Calculated properties

| Crystal | Space group | Method | Transverse elastic wave velocity in the polycrystal [km/s] | Debye temperature from elastic wave velocities [K] |
|---|---|---|---|---|
| triclinic ScAgSn2Se4 (scandium silver tin selenide) | P1, no. 1 | PET-OMat-S (machine-learned potential) | 1.683 | 191.8 |